Calculated properties

r²SCAN+U predicts that MnO6V2 (P-31m, no. 162) has an electron density-of-states effective mass of 9.0 m_e, a 300 K effective density of conduction-band states NC of 6.8e+20 cm⁻³, a splitting between the lowest CB and the next like-spin CB of 0.03 eV, a valence-band hole effective mass of 3.4 m_e, a hole DOS mass mdh of 11 m_e and a Nv at 300 K of 9.5e+20 cm⁻³.

DFT-r2SCAN predicts that ScRhZnGa (F-43m) has a N(EF) of 0.33 per eV per atom.

DFT-r2SCAN gives Ag5ZnIn (P4/mmm) an unscreened Drude plasma frequency ħω_p of 8.39 eV, a lowest principal unscreened plasma frequency of 7.74 eV, an energy of the lowest plasmon mode of 7.20 eV, a LSPR quality factor −ε′/ε″ (λ = 633 nm) of 4.0, an opaque-surface solar absorptance α_sol of 12 % and a light transmittance τv of a 10 nm layer of 46 %.

r²SCAN+rVV10 predicts that C8H10I2 (C2/c, no. 15) has a conduction-band effective mass of 2.10 m_e.

DFT-HSE06 predicts that Se5Th2 (Pbcn, no. 60) has a computed lowest direct bandgap of 1.39 eV, a computed SOC-corrected band gap of 1.35 eV and a computed lowest direct energy gap with spin–orbit effects of 1.40 eV.

DFT-r2SCAN gives Ag2Pd3O8 (C2/m) a net magnetic moment μ of 0.01 μB per atom.

DFT-r2SCAN gives BaCaO6SrW (F-43m, no. 216) an electron density-of-states effective mass of 2.5 m_e, a 300 K effective density of conduction-band states NC of 9.9e+19 cm⁻³, an energy difference between the first and second conduction bands of 0.78 eV, a valence-band hole effective mass of 2.4 m_e, a hole DOS mass mdh of 7.3 m_e and a Nv at 300 K of 4.9e+20 cm⁻³.

DFT-r2SCAN gives Ce2Ni3Os (R-3m, no. 166) an ε1 at 633 nm of -3.9 and a dielectric loss factor ε″ at 633 nm wavelength of 37.

r²SCAN+rVV10 gives ZrTeSe2 (P21/m) a mean atoms-in-molecules (AIM) charge on Zr of 1.92 e, a mean atoms-in-molecules (AIM) charge on Te of -0.18 e and a mean atoms-in-molecules (AIM) charge on Se of -0.87 e.

DFT-r2SCAN gives GaPtRh (Pnma, no. 62) a magnetic moment at the Rh site of 0.26 Bohr magnetons and a magnetic moment at the Pt site of 0.09 Bohr magnetons.

r²SCAN+rVV10 gives S4SbTi (C2/m, no. 12) a mean atoms-in-molecules (AIM) charge on Ti of 1.86 e, a mean atoms-in-molecules (AIM) charge on Sb of 1.55 e and a mean atoms-in-molecules (AIM) charge on S of -0.85 e.

r²SCAN+rVV10 gives BaCaAg2As2 (P-3m1) an electron density-of-states effective mass of 0.42 m_e, a 300 K effective density of conduction-band states NC of 6.9e+18 cm⁻³, an energy difference between the first and second conduction bands of 0.41 eV, a valence-band hole effective mass of 0.17 m_e, a hole DOS mass mdh of 0.33 m_e and a Nv at 300 K of 4.8e+18 cm⁻³.

r²SCAN+rVV10 shifted to the HSE06 gap predicts that C7H8BrNO (P-1, no. 2) has a n∞ of 1.76, an optical dielectric constant of 3.10, an optical constant n at 589 nm of 1.81, an optical birefringence (λ → ∞) of 0.284, a 589 nm birefringence of 0.315 and an Abbe value of 23.

DFT-r2SCAN predicts that Cs4F10Pb3 (I4/mmm, no. 139) has a mean atoms-in-molecules (AIM) charge on Cs of 0.91 e, a mean atoms-in-molecules (AIM) charge on Pb of 1.57 e and a mean atoms-in-molecules (AIM) charge on F of -0.84 e.

DFT-r2SCAN predicts that Mo6Fe11C5 (C2/m) has a bulk resistivity times mean free path along the axis where the product is largest of 21.8 ×10⁻¹⁶ Ω m² and a current spin polarization of 0.0 %.

r²SCAN+U+rVV10 predicts that F8Ge2Mo (P-1, no. 2) has an avg. Bader vol. (Ge) of 17.1 Å^3, an avg. Bader vol. (Mo) of 10.5 Å^3 and an avg. Bader vol. (F) of 13.9 Å^3.